Calculated properties

| Formula | Space group | Case | Theory | Remark | Result |
|---|---|---|---|---|---|
| Sn2Pb3Si3 | Amm2 | -0.75% (001) biaxial strain | r²SCAN | - | longest distance from Pb to its first shell of neighbours 2.901 Å; strain normal to the (001) plane 0.721 % |
| Fe6Si | R-3m | - | LDA | doubtful: it includes the strain energy of another functional's geometry | formation energy -0.21 eV per atom |